NaFeSnO4 (Pmc21) was studied in r²SCAN+U, where its bulk elastic modulus equals 139 GPa. Si3As4 (I-42m) was studied in r²SCAN, where its volume per atom equals 22 Å³ per atom. Within HSE06, molybdenum sesquioxide (Mo2O3) (R-3c) is found to have a K_HSE06 of 312 GPa, an elastic shear modulus μ at the HSE06 level of 187 GPa and a Young's modulus calculated with HSE06 of 467 GPa. Interstitial carbon in Ti4C3N (Pm-3m) was studied in r²SCAN (remark: sensitive to the k-mesh), where its single-atom carbon binding energy in the host equals -3.99 eV. a (211)-oriented ZrNi4As2 surface (P42/mnm) was studied in RPBE, where its RPBE ΔE_ads(*H) equals -0.52 eV, its RPBE ΔE_ads(*N) equals -0.22 eV and its RPBE adsorption energy difference E_ads(H) − E_ads(N) equals -0.30 eV. PrRhBr (P-3m1) was studied in r²SCAN+rVV10 (remark: another defect is cheaper), where its lowest antisite pair formation energy equals 6.19 eV. ordered In0.5Al0.5N (P3m1) was studied in HSE06, where its calculated smallest direct band-gap energy Eg,dir equals 2.11 eV. As measured, In0.5Al0.5N (alloy, wurtzite, P63mc) has an optical gap of 2.56 eV (film, sputtered on sapphire, degenerate n-type 10^20-10^21 cm-3, Burstein-Moss shifted). Within r²SCAN, Th4Ge3Sb (Cmmm) is found to have a bulk elastic modulus of 89 GPa. Within r²SCAN, a (10-11)-oriented Cu17Sn2 surface (R-3m) is found to have a surface energy σ of 1.2 J m⁻². Within r²SCAN+rVV10, Ca2AgZn (P4/mmm) is found to have a calculated energy gap of 0.0 eV. YPd3P2 (C2/m) was studied in r²SCAN, where its volume per atom equals 16 Å³ per atom. hafnium germanate (HfGeO4) (I41/amd) was studied in HSE06, where its calculated smallest direct band-gap energy Eg,dir equals 6.29 eV, its calculated band gap with SOC equals 6.29 eV, its crystal density equals 7.51 g/cm³ and its E_compound − E_competing phases equals 10 meV/atom. Within r²SCAN, HgPt2S3 (P-3m1) is found to have a G-modulus of 27 GPa and an elastic modulus of 71 GPa. Within r²SCAN, the (100) surface of Mg3Au2Zn (Cmmm) is found to have a surface energy σ of 0.9 J m⁻². Within r²SCAN, the (001) surface plane of calcium gallium sulfide (CaGa2S4) (Imma) is found to have a surface energy σ of 0.1 J m⁻². ordered SnTe0.25Se0.75 (Pm) was studied in optB86b-vdW, where its crystal density equals 6.14 g/cm³ and its E_compound − E_competing phases equals 15 meV/atom.